First-principles data

With PBEsol, we obtain for W2MoGe2Si4 [Fmm2] a density of states within about 0.2 eV of the Fermi level of 0.115 states/eV per atom.
Calculations on Zr3Pt4Ge4 [Immm] (constrained to the Zr3Ni4Ge4 lattice) with SOGGA yield a density of states within about 0.4 eV of the Fermi level of 0.292 states/eV per atom.
With PET-OMat-S (machine-learned potential), we obtain for ordered MgSn0.5Si0.5N2 [Ama2] a transverse speed of sound in a polycrystal of 4.270 km/s and an elastic Debye temperature of 608.4 K.
Calculations on ordered In0.75Ga0.25Te0.25Se0.5S0.25 [P2/m] ([100], [010] shear strain component = +2.25%) with M06-SX yield a calculated band gap of 1.3 eV.
Calculations on KNaCdSnS4 [I-4] ([100], [001] shear strain component = +1.5%) with DD-RSH-CAM yield a calculated smallest direct gap of 3.790 eV.
Calculations on MoAg [Pm-3m] with MACE-MPA-0 (machine-learned potential) yield a volume of 17 Å³/atom.
Calculations on Cr3S4 [R-3] with mBEEF yield a density of states within about 0.4 eV of the Fermi level of 0.628 states/eV per atom.
With LDA, we obtain for Ru3Pt5 [Cmmm] (constrained to the Ru3Ni5 lattice) a density of states within about 0.2 eV of the Fermi level of 0.931 states/eV per atom.
With SevenNet-l3i5 (machine-learned potential), we obtain for Pd2Pb [P63/mmc] a volume of 19 Å³/atom.
Calculations on Ni5Sn [C2/m] (↑↓↑↓ spin stacking of (010) planes) with BEEF-vdW (remark: doubtful: it includes the strain energy of another functional's geometry) yield an energy relative to the ferromagnetic start of 3.98 meV per Ni atom.
Calculations on La3Ag3Bi4 [I-43d] with r2SCAN yield a hole mass (harmonic mean over directions) of 0.457 m_e.
Calculations on ordered In0.5Ga0.375Al0.125As [P-4m2] ([110] axis strained uniaxially by +1.5%) with MACE-MPA-0 (machine-learned potential) yield an energy relative to the unstrained cell of 0.735 meV/atom and a uniaxial stress, positive in tension of 0.605 GPa.
With PBEsol, we obtain for SrB2MnO6 [R-3] (parallel magnetic moments) a calculated band gap of 1.7 eV.
With SevenNet-l3i5 (machine-learned potential), we obtain for La2TiZnSb2O2 [P-4m2] a bulk modulus of 62 GPa.
With HSE06, we obtain for Ag7In [Fmmm] an energy of formation of 0.0 eV/atom.
Calculations on AuTlI4 [C2/m] with r2SCAN+rVV10 yield a hole mass (harmonic mean over directions) of 1.453 m_e.